Simulation summary

low-density amorphous InGaZnO4 (5.53 g/cm³), H atom (neighbours In at 1.97 Å (which has 4 O), In at 1.98 Å (5 O), In at 2.40 Å (4 O); nearest O at 2.43 and 2.50 Å) at an O vacancy holding one H (charge 0; as H on metal; the missing O was bonded to 3 In and 1 Zn; nearest metals In at 1.8 Å, Zn at 2.2 Å, In at 2.5 Å, In at 2.7 Å and In at 2.8 Å) by LAK on r2SCAN geometries (remark: a learned potential made the glass; it may ionize in a larger cell; this form is never the stable one in HSE06) -> l = 0 component of the spin population in the atom's PAW augmentation sphere 0.015 electrons